{"compound": "NiRuSi2", "space_group": "P21", "system": "(100)-plane biaxial strain: +1.6%, cell clamped out of plane", "method": "PET-OMat-S (machine-learned potential)", "lowest optical phonon at the zone centre (negative if imaginary) [cm⁻¹]": 115.2}
{"compound": "GaAl", "space_group": "R-3m", "system": "-3% biaxial strain in the (0001) plane", "method": "PBE+D4", "remark": "doubtful: the k-mesh, or the interpolation on it, may be too coarse", "lowest optical phonon at the zone centre (negative if imaginary) [cm⁻¹]": 73.10}
{"compound": "ordered Sr0.75Ca0.25Se", "space_group": "Cmmm", "method": "DFT-PBE", "lowest optical phonon at the zone centre (negative if imaginary) [cm⁻¹]": 68.11}
{"compound": "vacancy-ordered double perovskite dicesium tin hexaiodide", "system": "-3% (001) biaxial strain", "method": "WC", "lowest optical phonon at the zone centre (negative if imaginary) [cm⁻¹]": -27.51}
{"compound": "ZrW5N6", "space_group": "P-31m", "method": "DFT-PBE", "lowest optical phonon at the zone centre (negative if imaginary) [cm⁻¹]": 82.38}
{"compound": "rutile titanium(IV) oxide", "space_group": "P42/mnm", "system": "external pressure of 12 GPa", "method": "DFT-PBE", "lowest optical phonon at the zone centre (negative if imaginary) [cm⁻¹]": 99.24, "mean electronic relative permittivity": 7.867, "long-wavelength refractive index (mean over directions)": 2.805, "measured": "TiO2 (rutile, P42/mnm) at ambient pressure: electronic permittivity = 7 (single crystal, direction not clearly stated), refractive index = 2.616 (at 589 nm, lower of two principal indices)"}
{"compound": "AlN5Sc3Y", "space_group": "R3m", "method": "DFT-PBE", "lowest optical phonon at the zone centre (negative if imaginary) [cm⁻¹]": 109.2}
{"compound": "O9Pb3Ti2Zr", "space_group": "Cmm2", "system": "external pressure of 2.5 GPa", "method": "PET-OMAD-S (machine-learned potential)", "lowest optical phonon at the zone centre (negative if imaginary) [cm⁻¹]": 27.77}
{"compound": "HfO6Pb2Ti", "space_group": "P4mm", "method": "SevenNet-l3i5+D3(BJ) (machine-learned potential)", "lowest optical phonon at the zone centre (negative if imaginary) [cm⁻¹]": 38.99}
{"compound": "tetragonal BaTiO3", "space_group": "P4mm", "system": "-1% uniaxial strain along [100]", "method": "SevenNet-l3i5 (machine-learned potential)", "lowest optical phonon at the zone centre (negative if imaginary) [cm⁻¹]": -165.2}
{"compound": "ordered Hf0.75Ti0.25C", "space_group": "Pm-3m", "method": "MACE-MPA-0 (machine-learned potential)", "lowest optical phonon at the zone centre (negative if imaginary) [cm⁻¹]": 145.4}
{"compound": "Pt4GeSi3", "space_group": "Pm", "method": "MACE-MPA-0 (machine-learned potential)", "lowest optical phonon at the zone centre (negative if imaginary) [cm⁻¹]": 21.75}
{"compound": "GeNb2Si3W2", "space_group": "Pmm2", "method": "PET-OMAD-S (machine-learned potential)", "lowest optical phonon at the zone centre (negative if imaginary) [cm⁻¹]": 84.49}
{"compound": "TiHfSi", "space_group": "P63/mmc", "system": "+2.4% biaxial strain in the (0001) plane, other dimensions held", "method": "PET-OMAD-S (machine-learned potential)", "lowest optical phonon at the zone centre (negative if imaginary) [cm⁻¹]": 102.2}
{"compound": "sodium nitrite", "space_group": "Imm2", "system": "under uniaxial strain of +1.6% in the [010] direction, other dimensions fixed", "method": "DFT-PBEsol", "lowest optical phonon at the zone centre (negative if imaginary) [cm⁻¹]": 122.7}
{"compound": "AlAs2Ga2P", "space_group": "Imm2", "method": "PET-OMAD-S (machine-learned potential)", "lowest optical phonon at the zone centre (negative if imaginary) [cm⁻¹]": 71.90}